{"formula": "goslarite (ZnSO4·7H2O)", "xc": "r2SCANh", "atomic volume [Å³/atom]": 8.8}
{"formula": "orthorhombic europium(III) fluoride", "xc": "HSE06+D3", "magnetic moment [μB per atom]": 1.50}